formula & case & theory & remark & result \\
\hline
amorphous Al2O3 with 7.2 OH per nm² & C atom (in C16H41N4Ta; bonded to 2 H, N and C; one of 6 alike) of reacted Ta(NtBu)(NEt2)3 (turned into C16H41N4Ta (with H2 from the slab, on O)), coverage 0.45 per nm² & PBEsol ΔSCF on r2SCAN+rVV10 geometries & not checked against measurements; one small patch, and a learned potential made the glass; the surface is metastable, as it has a lower form; other products may be lower & core-level C 1s binding-energy shift (relative to C bonded to 2 H, N and C in gaseous Ta(NtBu)(NEt2)3, a mean over 6 such atoms) -0.07 eV \\
normal spinel magnesium aluminium oxide & hafnium dopant on a magnesium site & hybrid DFT (HSE06) & - & d_min(Hf–O), q = -1 1.98 Å; magnitude of the Hf displacement from its lattice site for defect charge -1 0.21 Å \\
Ti in place of one Co atom 1.9 Å below the Co/Si-terminated CoSi2(110) surface & Ti relaxes off the site & rev-vdW-DF2 & this method missed its lab check on pure metals; metastable, as the impurity lies lower away from the site; reference state: metastable, as the impurity lies lower away from the site & seg. energy (ref. like site at depth 3.8 Å, negative favors this site) -0.63 eV \\
cubic rocksalt (B1) Al0.67Sc0.33N with magnesium and silicon substituting 4.17% and 4.17% of the cations, respectively & cell and ions relaxed to zero stress, single Al28Sc16Si2Mg2N48 SQS cell & DFT-PBEsol & the same calculation in HSE06 missed its lab check & calculated band gap Eg (counting any defect levels) 1.24 eV \\